Calculated properties

Crystal & Case & Method & Remark & VBM of the upper half of the slab vs. vacuum [eV] & Lowest unoccupied eigenvalue of the upper half of the slab, aligned to the vacuum level [eV] \\
\hline
β-Si3N4(0001) with 6.0 OH and 6.0 NH per nm², after replacing 0.7 OH per nm² by Br & 1.50 nm² cell & HSE06//r²SCAN+rVV10 & the starting surface has a lower form & -7.37 & -1.27 \\
initially bare α-Al2O3(1-102), after replacing 1.6 O per nm² by 2 Br each & 1.22 nm² cell & HSE06//r²SCAN+rVV10 & a rebuilt layer, which a real surface needn't reach & -7.71 & -2.23 \\
initially bare monoclinic ZrO2(-111), after adsorbing 3.0 HCl per nm² & 1.33 nm² cell & r²SCAN+rVV10 & a rebuilt layer, which a real surface needn't reach & -7.34 & -3.12 \\
NH$_{2}$/H-terminated AlN(10$\bar{1}$0) (NH$_{2}$ on every top Al, H on every top N) with 4.3 NH$_{2}$ nm⁻² exchanged for Br & surface unit cell of 0.93 nm² & r²SCAN+rVV10 & - & -6.29 & -1.54 \\